| compound | system | functional | remark | O 1s binding energy shift without final-state effects, relative to the O average in the defect-free film [eV] | O 1s binding energy shift in the initial-state approximation, relative to the same atom without the defect [eV] |
|---|---|---|---|---|---|
| InGaZnO$_4$ in a low-density amorphous state at 4.75 g/cm³ | O atom (bonded to 2 In, 1 Ga and 1 Zn; 3.03 Å from the defect) at an O vacancy (charge +2; the missing O was bonded to 2 In and 1 Zn; nearest metals In at 2.5 Å, Zn at 2.6 Å, In at 2.7 Å, Ga at 3.3 Å and Ga at 3.6 Å) | r2SCAN | not checked against measurements; a learned potential made the glass; the structure isn't a minimum in HSE06; includes a lasting rearrangement of the glass; without the cell's charged background, about 0.2 eV higher per unit of positive charge; with the core hole its sign may differ | 0.32 | 0.04 |